compound; system; theory; remark; Hirshfeld moment of Na [μB]; net spin moment [μB]
individual Na atom on a free-standing 1H-MoTe₂ membrane with a single-atom Mo vacancy; at the first-order saddle point of the penetration path; r²SCAN+rVV10; the spin state depends on the k-mesh; 0.01; 1
one Na atom on free-standing graphene with a divacancy whose 4 rim atoms are replaced by N; at the transition state for passing through; r²SCAN+rVV10; the spin state depends on the k-mesh; 0.01; 0.99